TaNbV2O10 (Pm, #6), +1.12% shear, axes [010] and [100]
functional: PW91
remark: doubtful
electron effective mass m*: 1.43 m₀